## AlH(Me-amd)* → AlH* + Me-amd* over Cu(111), Me-amd: N,N'-dimethylacetamidinate
r2SCAN+rVV10//rev-vdW-DF2 results
remark: the same calculation in rev-vdW-DF2 missed its lab check; DFT didn't follow the whole path
transition-state energy relative to the adsorbed reactant: 1.15 eV

## the reaction SiF* → F* + Si* on Mo(111)
r2SCAN+rVV10//rev-vdW-DF2 results
remark: the same calculation in rev-vdW-DF2 missed its lab check
transition-state energy relative to the adsorbed reactant: 0.16 eV

## the reaction cyclo[CH2CH2CH2CHCHCH]* → chd* + H* on Ru(0001), chd: 1,3-cyclohexadiene
optB88-vdW//rev-vdW-DF2 results
remark: the same calculation in rev-vdW-DF2 missed its lab check
transition-state energy relative to the adsorbed reactant: 0.56 eV

## bond scission of adsorbed CH3NCH that gives CH3N* and CH* on the Al-terminated (100) surface of RuAl
RPBE//rev-vdW-DF2 results
transition-state energy relative to the adsorbed reactant: 1.69 eV

## the reaction Hf(NH2)* → Hf* + NH2* on Hf/N-terminated HfN(100)
rev-vdW-DF2 results
remark: this method missed its lab check; the program warned about an electronic state
transition-state energy relative to the adsorbed reactant: 1.21 eV

## the reaction WBr* → W* + Br* on W(110)
rev-vdW-DF2 results
remark: this method missed its lab check
transition-state energy relative to the adsorbed reactant: 0.23 eV

## decomposition of surface-bound BO to B* and O* on Si-terminated C54 TiSi2 (111)
rev-vdW-DF2 results
remark: this method missed its lab check; the surface itself rearranges
transition-state energy relative to the adsorbed reactant: 0.98 eV

## splitting of CHCHCCCHCHCC* into CCCHCHCC* + C2H2* on the mixed aluminum/iridium-terminated IrAl(110) surface
RPBE//rev-vdW-DF2 results
transition-state energy relative to the adsorbed reactant: 1.46 eV

## BF3(ads) → BF2(ads) + F(ads) on the Rh(211) surface
r2SCAN+rVV10//rev-vdW-DF2 results
remark: the same calculation in rev-vdW-DF2 missed its lab check; the slab's lower magnetic state isn't used
transition-state energy relative to the adsorbed reactant: 0.56 eV
ETS − E(gas-phase reactant): 0.16 eV

## reaction HCHO* → CH2* + O* on Si-terminated ZrSi2(021) (axes c < a < b)
r2SCAN+rVV10//rev-vdW-DF2 results
remark: the same calculation in rev-vdW-DF2 missed its lab check
transition-state energy relative to the adsorbed reactant: 0.71 eV
ETS − E(gas-phase reactant): -1.34 eV

## the reaction Co(CO)3(NO)* → Co(CO)3* + NO* on Si-terminated CoSi2(111) precovered with 2.7 O per nm², 1.12 nm² cell
rev-vdW-DF2 results
remark: this method missed its lab check on clean surfaces' barriers; the surface itself rearranges; DFT didn't follow the whole path
transition-state energy relative to the adsorbed reactant: 0.69 eV
reverse activation energy relative to the separately adsorbed products: 2.68 eV
ETS − E(gas-phase reactant): 0.18 eV

## dissociation of adsorbed AlH3Cl into adsorbed AlH2Cl and H on the Al/Co-terminated CoAl(110) surface
r2SCAN+rVV10//rev-vdW-DF2 results
remark: the same calculation in rev-vdW-DF2 missed its lab check; the barrier may be too low, as DFT didn't follow the whole path; the slab's lower magnetic state isn't used
transition-state energy relative to the adsorbed reactant: 0.04 eV

## the reaction CHCHCH* → C2H2* + CH* on Ni(111)
rev-vdW-DF2 results
remark: this method missed its lab check; the saddle has no imaginary mode on a rigid slab; the barrier may be too low, as DFT didn't follow the whole path
transition-state energy relative to the adsorbed reactant: 0.75 eV

## CHNC* fragmentation step giving CH* + CN* on an Ir(111) slab
RPBE//rev-vdW-DF2 results
transition-state energy relative to the adsorbed reactant: 0.89 eV

## dissociation of adsorbed RuO(OH) into adsorbed RuO and adsorbed OH on the Ru/Si-terminated (110) surface of CsCl-type RuSi
rev-vdW-DF2 results
remark: this method missed its lab check
transition-state energy relative to the adsorbed reactant: 0.85 eV

## H atom transfer from adsorbed AlHCl2 to the Al-terminated θ-CuAl2(001) surface, leaving AlCl2*
RPBE//rev-vdW-DF2 results
transition-state energy relative to the adsorbed reactant: 0.44 eV
ETS − E(gas-phase reactant): -0.73 eV

## the reaction SiCl2N(CH3)2* → SiClN(CH3)2* + Cl* on Si-terminated TaSi2(10-12)
r2SCAN+rVV10//rev-vdW-DF2 results
remark: the same calculation in rev-vdW-DF2 missed its lab check; the barrier may be far too high, as the path may not begin at the reactant's lowest pose
transition-state energy relative to the adsorbed reactant: 0.74 eV

## *SiHN(C(CH3)(NCH3))(CH3) → *Me-amd + *SiH on NiSi(111) (Ni/Si-term.), Me-amd: N,N'-dimethylacetamidinate
RPBE//rev-vdW-DF2 results
remark: the surface itself rearranges; the saddle has no imaginary mode on a rigid slab; the top lies below the separated reactants or products
transition-state energy relative to the adsorbed reactant: -0.04 eV

## the reaction Al(CH3CH(CH2)CH3)3* → Al(CH3CH(CH2)CH3)2* + CH3CH(CH2)CH3* on Al/Ni-terminated NiAl(110) precovered with 3.0 (Cp) per nm², 1.64 nm² cell
r2SCAN+rVV10//rev-vdW-DF2 results
remark: the same calculation in rev-vdW-DF2 missed its lab check on clean surfaces' barriers; it may split as it lands; the barrier may be too high, as the path starts above the reactants' lowest state; the saddle has no imaginary mode on a rigid slab
transition-state energy relative to the adsorbed reactant: 1.83 eV

## elementary step Al(CH3CH(CH2)CH3)Cl2* → CH3CH(CH2)CH3* + AlCl2* on Al3Ta(110) with Al termination
rev-vdW-DF2 results
remark: this method missed its lab check; the top lies below the separated reactants or products
transition-state energy relative to the adsorbed reactant: 0.56 eV
ETS − E(gas-phase reactant): -1.61 eV

## the reaction SiHCH3* → CH3* + SiH* on Ni-terminated δ-Ni2Si(100) (axes b < a < c)
r2SCAN+rVV10//rev-vdW-DF2 results
remark: the same calculation in rev-vdW-DF2 missed its lab check
transition-state energy relative to the adsorbed reactant: 1.03 eV

## elementary step SiHF2* → SiHF* + F* on the Si-terminated (011) surface of IrSi (axes b < a < c)
optB88-vdW//rev-vdW-DF2 results
remark: the same calculation in rev-vdW-DF2 missed its lab check; the saddle has no imaginary mode on a rigid slab; the barrier may be far too high, as the path may not begin at the reactant's lowest pose
transition-state energy relative to the adsorbed reactant: 0.31 eV

## conversion of the ring species cyclo[C(CH3)CH2CH2CH2CH]* to cyclo[C(CH3)CH2CH2CHCH]* with release of H* onto Al/Sc-terminated Al3Sc(111)
RPBE//rev-vdW-DF2 results
remark: the reactant is unbound in this method, so this means little
transition-state energy relative to the adsorbed reactant: 1.10 eV

## CH3C(C)CH2* -> CH3C(C)CH* + H* on γ-TiAl(110) with Al termination
rev-vdW-DF2 results
remark: this method missed its lab check
transition-state energy relative to the adsorbed reactant: 0.65 eV

## the reaction WO2I2* → WO2I* + I* on Si-terminated tetragonal WSi2(112)
r2SCAN+rVV10//rev-vdW-DF2 results
remark: the same calculation in rev-vdW-DF2 missed its lab check; the surface itself rearranges; the saddle is mainly another motion than the bond's breaking
transition-state energy relative to the adsorbed reactant: 0.00 eV

## the reaction CH3C(O)CHC(CH2)O* → CH3CCHC(CH2)O* + O* on Sc/Si-terminated ScSi(010) (axes c < a < b)
RPBE//rev-vdW-DF2 results
remark: the program warned about an electronic state; the surface itself rearranges
transition-state energy relative to the adsorbed reactant: 1.66 eV

## TaNBr2* dissociation to TaNBr* + Br* over ε-TaN(10-11) with N termination
RPBE//rev-vdW-DF2 results
transition-state energy relative to the adsorbed reactant: 0.38 eV

## the reaction Ti(NH3)Br4* → TiBr4* + NH3* on N/Ti-terminated TiN(100)
optB88-vdW//rev-vdW-DF2 results
remark: the same calculation in rev-vdW-DF2 missed its lab check; only an estimate, as no saddle converged
transition-state energy relative to the adsorbed reactant: 0.82 eV

## CoCl* → Co* + Cl* step on the (100) surface of CoSi with mixed Co/Si termination
RPBE//rev-vdW-DF2 results
transition-state energy relative to the adsorbed reactant: 0.74 eV

## bond scission of adsorbed SiH2CH3 that gives CH3* and SiH2* on the Si-terminated (10-12) surface of NbSi2
optB88-vdW//rev-vdW-DF2 results
remark: the same calculation in rev-vdW-DF2 missed its lab check
transition-state energy relative to the adsorbed reactant: 1.13 eV

## SiF2N(CH3)2* → SiFN(CH3)2* + F* on the Si-terminated NiSi2(111) surface
RPBE//rev-vdW-DF2 results
transition-state energy relative to the adsorbed reactant: 0.78 eV

## Al–I bond scission on Al-terminated Al3Ti(110) (*Al(CH3CH(CH3)O)I2 → *Al(CH3CH(CH3)O)I + *I)
RPBE//rev-vdW-DF2 results
transition-state energy relative to the adsorbed reactant: 0.10 eV
ETS − E(gas-phase reactant): -1.44 eV